Compound, Space group, Method, Remark, Heat of formation [eV atom⁻¹]
Bi9Se4S2, P-1, r²SCAN+rVV10, doubtful: it includes the strain energy of another functional's geometry, -0.23